Compound; Space group; Case; Functional; Remark; Result; experiment
InGa3Al2N6; P-4m2; -; PET-OMat-S (machine-learned potential); -; frequency of the lowest Γ-point optical mode (negative values denote imaginary frequencies) 92.66 1/cm; -
delta-WC; -; -; rev-vdW-DF2; -; calculated energy band gap 0.0 eV; band gap = 0 eV (a metal, no gap)
LiZnPSe4; #82; -; PET-MAD-S 1.6 (machine-learned potential); -; frequency of the lowest Γ-point optical mode (negative values denote imaginary frequencies) 57.61 1/cm; -
WReS2Se2; #164; -; PBE; -; calculated energy band gap 0.0 eV; -
KScHf2O6; Amm2; -; LDA; -; calculated energy band gap 3.3 eV; -
Pb3Si5; #21; -; MS2; doubtful: it includes the strain energy of another functional's geometry; ΔEf 0.4 eV per atom; -
Bi2CoNiO6; P4mm; -; rev-vdW-DF2; -; net magnetic moment μ 0.1 μ_B/atom; -
NiCu2; #225; cell parameters taken from NiPt2; r2SCAN; -; net magnetic moment μ 0.0 μ_B/atom; -
Pr2Ni12P7; P-6; -; PBE; -; "unit cell dimension a 9.095 Å; cell length c 3.757 Å"; -
Ga2NP; #160; -; LDA; -; average volume per atom 15 Å3/atom; -
Pb2ZrSnO6; #160; -; r2SCAN; -; average volume per atom 14 Å3/atom; -
ordered MnS0.8Se0.2; #8; -; MACE-MPA-0 (machine-learned potential); -; bulk modulus B 31 GPa; -
ZrTaSi2; R-3m; -; LDA; -; "density of states N(E) averaged over approximately EF ± 0.2 eV 0.572 states/eV per atom; Fermi-surface average of vF 4.296 10⁵ m/s"; -
Cu2O; Pn-3m; +3% uniaxial strain along [111]; HSE06; -; calculated energy band gap 2.0 eV; unstrained Cu2O (cuprite, Pn-3m): band gap = 2.2 eV
Al4ZrC4; #164; +4.5% shear deformation between [11-20] and [0001]; r2SCAN+D3(BJ); -; density of states N(E) averaged over approximately EF ± 0.4 eV 0.103 states/eV per atom; -
MnCrAl2; #225; cell parameters taken from MnCrGa2; r2SCAN+rVV10; -; net magnetic moment μ 1.2 μ_B/atom; -